{"formula": "KCuTe2", "sg": "P21/c", "case": "temperature: 300", "xc": "HSE06", "lattice thermal conductivity along the most conductive direction at room temperature from the Boltzmann transport equation with HSE06 [W m-1 K-1]": 0.99, "average lattice thermal conductivity without isotope scattering at room temperature from the Boltzmann transport equation using HSE06 [W m-1 K-1]": 0.77, "τ_4ph⁻¹/τ_tot⁻¹ for heat-carrying phonons at room temperature (HSE06, Boltzmann equation) [%]": 11.1, "Λ at κ_cum/κL = 0.5 (HSE06 phonon BTE, 300 K) [nm]": 19.7, "κph(300 K) along a from HSE06 Boltzmann transport calculations [W m-1 K-1]": 0.99, "κ_lat along the b axis at room temperature from the phonon Boltzmann equation in HSE06 [W m-1 K-1]": 0.96}
{"formula": "Ca2BiScO6", "sg": "P21/c", "xc": "r2SCAN+rVV10", "enthalpy of formation [eV atom⁻¹]": -2.75}
{"formula": "FeCo5Ga2", "sg": "#123", "xc": "revTPSS", "enthalpy of formation [eV atom⁻¹]": -0.21}
{"formula": "CuIn3P2S2", "sg": "P-4m2", "case": "temperature: 300", "xc": "r²SCAN", "maximum directional lattice thermal conductivity at room temperature from the Boltzmann transport equation with r2SCAN [W m-1 K-1]": 8.71, "average LTC at room temperature excluding isotope scattering, from r2SCAN Boltzmann transport calculations [W m-1 K-1]": 7.98, "Γ_4ph/Γ_total of heat-carrying phonons at room temperature (r2SCAN, BTE) [%]": 19.4, "phonon MFP at 50% of cumulative κL at room temperature from the Boltzmann transport equation with r2SCAN [nm]": 145.5, "κ_lat along the a axis at room temperature from the phonon Boltzmann equation in r2SCAN [W m-1 K-1]": 8.71, "BTE-calculated b-direction phonon thermal conductivity κph at room temperature in r2SCAN [W m-1 K-1]": 8.71}
{"formula": "Mg4ZnO5", "sg": "#12", "xc": "r²SCAN", "calculated volume deformation potential aV of the bandgap [eV]": -7.84, "bandgap shift per unit pressure [meV per GPa]": 45.7, "calculated derivative of the smallest direct bandgap with respect to ln V [eV]": -8.13}
{"formula": "Mg2Ni3O8", "sg": "#12", "xc": "r2SCAN+U", "D_calc [g/cm³]": 4.68, "E_compound − E_competing phases [meV atom⁻¹]": 74}
{"formula": "BiInS2", "sg": "#11", "xc": "HSE06", "calculated minimum direct energy gap [eV]": 0.22, "calculated band gap with SOC [eV]": 0.00}
{"formula": "YAlSe3", "sg": "P21/c", "case": "(100) surface", "xc": "r²SCAN", "ionisation energy [eV]": 6.66}
{"formula": "Ba4In2Te2Se5", "sg": "#127", "xc": "HSE06, with r2SCAN's spin-orbit correction", "calculated band gap energy Eg of the photodiode material [eV]": 2.51}
{"formula": "SrCu2SiSe4", "sg": "#23", "xc": "HSE06", "calculated minimum direct energy gap [eV]": 1.30}
{"formula": "Tm4BS3", "sg": "#166", "xc": "PBEsol", "enthalpy of formation [eV atom⁻¹]": -1.61}
{"formula": "Ga2SiTe", "sg": "I-42d", "xc": "HSE06+D3", "calculated energy band gap [eV]": 1.38}
{"formula": "CaAg10Zn2", "sg": "#12", "case": "non-spin-polarized", "xc": "r²SCAN", "calculated energy band gap [eV]": 0.00}
{"formula": "MgGa2O4", "sg": "P21/c", "expt.": "MgGa2O4 (spinel, Fd-3m): density = 5.298 g/cm³ (X-ray density)", "xc": "r2SCANh", "calculated minimum direct energy gap [eV]": 4.16, "D_calc [g/cm³]": 4.56, "E_compound − E_competing phases [meV atom⁻¹]": 131}
{"formula": "MgMn2Sb2", "sg": "P-3m1", "xc": "r²SCAN", "enthalpy of formation [eV atom⁻¹]": -0.27}
{"formula": "HgIn4Te2Se", "sg": "#10", "xc": "r2SCAN+rVV10", "elastic shear modulus [GPa]": 15, "E [GPa]": 41}
{"formula": "Sc3TaOs4(411) slab", "sg": "#229", "xc": "r²SCAN", "specific surface energy [J/m²]": 2.73}
{"formula": "Sr2Cd6In", "sg": "P-3m1", "case": "(20-21) surface", "xc": "r²SCAN", "work function [eV]": 3.56}
{"formula": "Sr2IrO3", "sg": "#71", "xc": "r²SCAN", "enthalpy of formation [eV atom⁻¹]": -2.21}
{"formula": "Na4HgIn3", "sg": "P-4m2", "xc": "r²SCAN", "cell volume per atom [A^3/atom]": 23.9}
{"formula": "Cs4P2Se9", "sg": "#15", "xc": "strained cells' levels (r2SCAN, without spin-orbit coupling)", "deformation potential E_def of the valence band [eV]": 0.5}
{"formula": "Ti4GeN3", "sg": "#194", "case": "wavelength: 633, thickness: 10", "xc": "PBEsol, from the optical spectrum", "intraband plasma frequency [eV]": 4.30}
{"formula": "Zr6PtSb2", "sg": "#189", "xc": "the bands' velocities (r2SCAN, with PBEsol's spin-orbit correction)", "ħω_p (r²SCAN) [eV]": 3.19}
{"formula": "BaCd4Ge2", "sg": "P42/mnm", "xc": "r²SCAN", "net magnetization [μB/atom]": 0.00}